Simulation summary

CH2NCH adsorbed on δ-Ni2Si(100) (b < a < c setting) with Ni termination was studied in RPBE//rev-vdW-DF2 (remark: the same calculation in rev-vdW-DF2 missed its lab check), where its formation energy referenced to gas-phase CH4, NH3 and H2 equals 3.76 eV.
Within r2SCAN, one hydrogen atom at an oxygen vacancy site in amorphous InGaZnO4 with a low density of 5.53 g/cm³ (charge -1, H coordinated by 2 In (1.98 Å, 2.10 Å), nearest-neighbour O of H at 2.57 Å) (remark: a learned potential made the glass; this method's wavenumbers just missed their lab check) is found to have a top harmonic frequency among the H vibrations of 1079 1/cm and a H Bader charge of -0.51 e.